Computed values

We ran DFT-HSE06 on tetragonal Li₂KICl₂ (I-42m) and found that its calculated minimum direct energy gap is 5.649 eV. When a two-dimensional crystal of CdBr₂ (cadmium dibromide) is calculated with DFT-r2SCAN, the mean nearest-neighbour distance is 2.797 angstrom, the z_max − z_min of the atomic positions is 3.135 angstrom, the length of lattice vector a is 4.012 angstrom and the average Br-site bond length (3 nearest neighbors) is 2.797 angstrom. When Mo5Al3 (I4/mcm) (at 4 GPa) is calculated with DFT-r2SCAN, the cell volume per atom is 15 A^3/atom. When monoclinic RuPt₂Al₄ (C2/m) is calculated with MS0, the total magnetic moment per atom is 0.0 Bohr magnetons per atom. When monoclinic Mg₃Zn₄Te₇ (Cm) is calculated with DFT-r2SCAN, the effective mass of electrons is 0.15 mₑ. When rock-salt ScSe (Fm-3m) (-4.5% biaxial strain in the (111) plane) is calculated with WC, the average DOS within approximately ±0.2 eV of the Fermi level is 0.540 states/eV per atom, the Fermi-surface average of v_F is 6.598 10⁵ m/s, the strain-induced change in total energy is 27.29 meV atom⁻¹ and the average of the two in-plane principal stresses (tension taken as positive) is -5.089 GPa. We ran DFT-PBEsol on trigonal RbLiIrCl₆ (P-31m) and found that its average DOS within approximately ±0.4 eV of the Fermi level is 0.340 states/eV per atom and its energy per atom referenced to the P312 atomic arrangement is 166.7 meV atom⁻¹. When tetragonal TaRuW₂Mo₂ (I4/mmm) is calculated with vdW-DF-cx, the average DOS within approximately ±0.4 eV of the Fermi level is 0.992 states/eV per atom. When rhombohedral ZnIn₂GeO₆ (R3) (-2.4% [0001] uniaxial strain) is calculated with MN15, the calculated minimum direct energy gap is 5.435 eV. When rhombohedral Cd₃HgZnS₅ (R3m) is calculated with DFT-PBEsol, the cell volume per atom is 24 A^3/atom. We ran DFT-r2SCAN on monoclinic Ge₂SnO₄ (C2/m) and found that its average Ge-site bond length (4 nearest neighbors) is 2.249 angstrom. We ran DFT-PBEsol on orthorhombic Mn₆C₂O (Cmmm) (remark: without LO-TO splitting) and found that its highest phonon wavenumber at q = 0 (without LO–TO splitting) is 730 cm⁻¹.